{"compound": "W2HfSnS8 (tungsten hafnium tin sulfide)", "space_group": "C2/m, #12", "method": "GGA-PBEsol", "average distance from Sn to its 6 nearest neighbors [Å]": 2.637, "average distance from Hf to its 6 nearest neighbors [Å]": 2.514}